{"compound": "ordered Hf₀.₅Ti₀.₅C", "space_group": "#166", "system": "Hf-site Nb (Nb_{Hf}), 25% Nb", "method": "DFT-r2SCAN", "density of electronic states g(E) within roughly 0.4 eV on either side of the Fermi level [states/eV per atom]": 0.167}
{"compound": "Ag2 Cu1 Sn1", "space_group": "#25", "method": "DFT-PBE", "density of electronic states g(E) within roughly 0.4 eV on either side of the Fermi level [states/eV per atom]": 0.275, "GH [GPa]": 22.34, "Hill-averaged Young's modulus [GPa]": 61.67, "ν (Hill average)": 0.380}